{"formula": "KTlO2", "sg": "No. 166", "case": "(11-20) surface, 5.2 Å thick", "xc": "DFT-r2SCAN", "E_vac − E_CBM [eV]": 2.93}
{"formula": "Ag3Te", "sg": "No. 221", "case": "lead incorporated on the silver sublattice (PbAg), 1 out of 24", "xc": "DFT-PBEsol", "electronic density of states near the Fermi level (within about 0.4 eV) [states/eV per atom]": 0.228}
{"formula": "Pd7Cu3", "sg": "C2/m", "xc": "DFT-r2SCAN", "a-axis length [Å]": 13.86, "b lattice parameter [Å]": 3.814, "unit-cell parameter c [Å]": 5.397}
{"formula": "SnMoSe4", "sg": "No. 8", "xc": "DFT-HSE06", "electronic density of states near the Fermi level (within about 0.2 eV) [states/eV per atom]": 0.326}
{"formula": "FePd6Zn5", "sg": "C2/m", "case": "(100) surface, 6.5 Å film", "xc": "optB88-vdW", "vacuum work function [eV]": 4.58}
{"formula": "Sc3GeN2", "sg": "P63/mmc", "xc": "DFT-PBEsol", "electronic density of states near the Fermi level (within about 0.4 eV) [states/eV per atom]": 0.225}
{"formula": "silver bismuth tungstate", "sg": "No. 82", "case": "neutral hydrogen interstitial (H_i), 24-atom host supercell, chemical potentials taken from the elemental phases", "xc": "DFT-HSE06", "remark": "doubtful: it includes the strain energy of another functional's geometry", "formation energy E_f [eV]": 1.05}
{"formula": "Co2Ag2Cu", "sg": "No. 12", "case": "(001) surface, 5.5 Å thick", "xc": "DFT-r2SCAN", "magnetic moment per atom [μ_B/atom]": 0.80}